Computed values

GFN1-xTB (tight binding) run on Mo3S5Se [P3m1] (remark: doubtful: it relaxed to a cell whose proportions differ from the given one's by over 8%) finished: bulk modulus = 51 GPa
r²SCAN run on SrCaNI [R-3m] finished: bulk modulus = 50 GPa
MACE-MPA-0 (machine-learned potential) run on Zn2PbAs3 [Cm] finished: bulk modulus = 53 GPa
PET-OMat-S (machine-learned potential) run on TiIrCuIn [F-43m] finished: bulk modulus = 155 GPa
rVV10 run on C18H10I2N2 [P21/c] finished: bulk modulus = 15 GPa
PET-OMat-S (machine-learned potential) run on Ni2CuSn [Pmmn] finished: bulk modulus = 150 GPa
r²SCAN run on Pd4Mn5 [Immm] (remark: not the ground state; doubtful: it relaxed to a cell whose proportions differ from the given one's by over 8%) finished: bulk modulus = 117 GPa
GGA-PBEsol run on Sc4Co3 [R-3m] finished: bulk modulus = 103 GPa
MACE-MPA-0 (machine-learned potential) run on IrRu4Ag [P3m1], on the lattice of IrCo4Ag finished: bulk modulus = 534 GPa
r²SCAN run on Heusler InMnAu2 finished: bulk modulus = 113 GPa
MACE-MPA-0 (machine-learned potential) run on Al3SiCP2N [P1] finished: bulk modulus = 109 GPa
HSE run on Ti4InSnC2 [P-6m2] finished: bulk modulus = 148 GPa